Simulation summary

Compound & Symmetry & Functional & Result \\
\hline
C₆H₁₂O₁₄P₂Zn & P-1, no. 2 & r2SCAN+rVV10 & C45 -3.8 GPa; C46 -2.4 GPa; C56 5.4 GPa \\
CuNiSi₂Zr & I-4m2, no. 119 & DFT (r2SCAN) & C11 269 GPa; C12 106 GPa; C13 128 GPa; C33 287 GPa; C44 107 GPa; C66 102 GPa \\